Within B3LYP-D4/C-PCM with no outer waters, aqueous [Fe(NH2OH)2(H2O)4]²⁺ (octahedral, quintet, ligand bound by 1 O on N and 1 amine N, protonated at O on N and amine N; ligand, in any protonation state: hydroxylamine) is found to have a bond length from Fe to the ligand's O on N of 2.066 Å, a Fe-N(amino) bond length of 2.230 Å, a shortest Fe–O(aqua) bond length of 2.155 Å and a greatest iron–oxygen bond length to an aqua ligand of 2.204 Å.